{"formula": "the reaction H2* → 2 H* on Si-terminated NiSi2(111)", "xc": "rev-vdW-DF2", "hydrogen–hydrogen distance in the transition structure (bond being broken) [Å]": 1.08, "rigid-slab imaginary frequency at the first-order saddle point, given as a positive number [cm^-1]": 1344, "net Bader charge of the adsorbate at the transition state [e]": -0.40, "zero-point energy correction to the forward activation energy [eV]": -0.03}